Calculations on ordered Ta$_{0.5}$Nb$_{0.5}$N (P$\bar{6}$m2, hexagonal) with DFT (PBE) yield a V/N of 10.9 Å³/atom.